DFT results

Q: What does PBE give for Au deposited on Pd(100) at 330 K and 0.003 ML/s?
A: The terrace migration barrier is 0.594 eV and the step-down diffusion barrier is 0.502 eV.

Q: What does PBE give for Pd on Pd(100), at 390 K and 0.3 ML/s?
A: The terrace migration barrier is 0.730 eV and the step-down diffusion barrier is 0.856 eV.

Task: estimate the PBE result for rhodium homoepitaxy on the (100) surface at a growth temperature of 640 K and a growth rate of 3 ML/s.
Answer: terrace migration barrier 0.912 eV and step-down diffusion barrier 1.21 eV